Crystal, Space group, Theory, Result
BaSrMgS2I2, I4mm, HSE06, mass per unit volume 4.366 g/cm^3; ⟨d_NN⟩ 2.874 Å; a 4.957 Å; c-axis lattice parameter 17.56 Å; mean nearest-neighbour (NN) distance of barium for a coordination number of 4 3.203 Å; mean nearest-neighbour (NN) distance of strontium for a coordination number of 4 3.070 Å
trigonal Zn₅HgSe₄Te₂, P31m, r²SCAN, mass per unit volume 5.921 g/cm^3; ⟨d_NN⟩ 2.503 Å; a 7.204 Å; c-axis lattice parameter 6.854 Å; mean nearest-neighbour (NN) distance of mercury for a coordination number of 4 2.697 Å; mean nearest-neighbour (NN) distance of zinc for a coordination number of 4 2.530 Å
orthorhombic ordered Hf₁.₅Ti₂.₅Zn, Amm2, r²SCAN, mass per unit volume 8.283 g/cm^3; ⟨d_NN⟩ 2.853 Å; a 4.318 Å; b-axis length 4.308 Å; c-axis lattice parameter 19.52 Å; mean nearest-neighbour (NN) distance of titanium for a coordination number of 12 2.976 Å
orthorhombic Zr₄Ti₃SnO₁₆, Pmm2, HSE06, mass per unit volume 5.190 g/cm^3; ⟨d_NN⟩ 2.018 Å; a 3.138 Å; b-axis length 6.719 Å; c-axis lattice parameter 13.40 Å; mean nearest-neighbour (NN) distance of titanium for a coordination number of 6 2.005 Å
Mg5STe3Se, Cm, HSE06, "mass per unit volume 3.453 g/cm^3; ⟨d_NN⟩ 2.599 Å; a 22.78 Å; b-axis length 4.376 Å; c-axis lattice parameter 6.167 Å; ∠(a, c) of the conventional cell 105.7 deg"
monoclinic ordered Cd₀.₁Hg₀.₃Zn₀.₆S, Pm, PBEsol, "mass per unit volume 5.501 g/cm^3; ⟨d_NN⟩ 2.361 Å; a 6.771 Å; b-axis length 3.917 Å; c-axis lattice parameter 16.40 Å; ∠(a, c) of the conventional cell 97.94 deg"
tetragonal RbSrCl₃, P4/mbm, HSE06, mass per unit volume 2.687 g/cm^3; ⟨d_NN⟩ 2.981 Å; a 7.771 Å; c-axis lattice parameter 5.719 Å; mean nearest-neighbour (NN) distance of rubidium for a coordination number of 8 3.661 Å
CsNaMgCdSb2, Cm, r²SCAN, mass per unit volume 4.554 g/cm^3; ⟨d_NN⟩ 3.106 Å; mean nearest-neighbour (NN) distance of cadmium for a coordination number of 7 3.016 Å; mean nearest-neighbour (NN) distance of magnesium for a coordination number of 7 3.043 Å
tetragonal Cs₂CaCl₄, I4/mmm, HSE06, mass per unit volume 2.915 g/cm^3; ⟨d_NN⟩ 2.929 Å; a 5.417 Å; c-axis lattice parameter 17.38 Å; average Cl nearest-neighbor distance 2.722 Å
monoclinic Ba₃LiZn₂Cd₃Ga₆, C2, r²SCAN, "mass per unit volume 6.055 g/cm^3; ⟨d_NN⟩ 2.848 Å; a 6.474 Å; b-axis length 11.34 Å; c-axis lattice parameter 10.20 Å; ∠(a, c) of the conventional cell 107.1 deg"
monoclinic In₅CP₃N, Cm, PBEsol, "mass per unit volume 6.487 g/cm^3; ⟨d_NN⟩ 2.363 Å; a 11.29 Å; b-axis length 5.188 Å; c-axis lattice parameter 8.216 Å; ∠(a, c) of the conventional cell 132.5 deg"
monoclinic PdPt₅Sn₈, P2/m, PBEsol, "mass per unit volume 11.49 g/cm^3; ⟨d_NN⟩ 2.702 Å; a 7.420 Å; b-axis length 4.277 Å; c-axis lattice parameter 9.570 Å; ∠(a, c) of the conventional cell 104.9 deg"